DFT results

compound	symmetry	functional	mass enhancement by the Gutzwiller approximation	electronic heat capacity coefficient γ by the Gutzwiller approximation, per formula unit [mJ/(mol K²)]	root-mean-square local moment along one axis by the Gutzwiller approximation, on the most magnetic site [μB]
K₃Fe₂O₈	R3̄m, #166	PBEsol+Gutzwiller	1.10	48.4	1.76